HSE06+SOC predicts that wurtzite gallium arsenide has an undoped Seebeck coefficient at 600 K in the density-of-states scattering model of -995 μV/K and an undoped Seebeck coefficient at 900 K in the density-of-states scattering model of -662 μV/K.

DFT-r2SCAN predicts that NiAs-type platinum monobismuthide has an electrical resistivity along the a axis at 300 K of 10 μΩ·cm and an electrical resistivity along the c axis at 300 K of 16 μΩ·cm.

r2SCAN+SOC gives holes in tungsten(VI) oxide (No. 62) (remark: The undoped crystal's own electrons and holes change the coefficient by 10 μV/K or more up to 10¹⁹ per cm³ at 900 K, and the second set's often at heavier doping and lower temperature too. Those values hang on the gap, and on giving electrons and holes the same relaxation time. r2SCAN usually makes a gap too narrow. HSE06 gives these bands a gap of 1.95 eV) a maximum PF/τ at 300 K of 32 ×10¹⁰ W/(m K² s), a maximum PF/τ at 600 K of 62 ×10¹⁰ W/(m K² s) and a maximum PF/τ at 900 K of 79 ×10¹⁰ W/(m K² s).

r2SCAN+U gives sarcopside-type Co3(PO4)2 (P21/c) (at 300 K) a lattice thermal conductivity (κl) along [100] of 3.9 W/mK, a lattice thermal conductivity along the b axis of 5.3 W/mK and a lattice thermal conductivity κl in the c direction of 3.8 W/mK.

HSE06+SOC gives electrons in Zn2Ta2O7 (No. 15) a maximum PF/τ at 300 K of 6.0 ×10¹⁰ W/(m K² s), a maximum PF/τ at 600 K of 11 ×10¹⁰ W/(m K² s) and a maximum PF/τ at 900 K of 12 ×10¹⁰ W/(m K² s).

DFT-r2SCAN gives DyOF (R-3m) (at 600 K) a 50% thermal conductivity accumulation frequency at 100 nm grain size of 85 cm⁻¹ and a 90% thermal conductivity accumulation frequency at 100 nm grain size of 260 cm⁻¹.

DFT-r2SCAN gives In2MoO6 (No. 136) a maximum phonon frequency of 813 cm⁻¹, an average phonon frequency ⟨ω⟩ of 347 cm⁻¹, a Debye temperature from the first moment of the phonon density of states of 666 K, a width of the largest phonon bandgap of 35 cm⁻¹, a zero-point energy (ZPE) of 64.6 meV/atom and a specific heat at constant volume at 298 K of 0.412 J/(g K).

DFT-r2SCAN gives Sc3CuO (No. 63) (remark: without LO-TO splitting) a highest phonon wavenumber at q = 0 (without LO–TO splitting) of 378 cm⁻¹.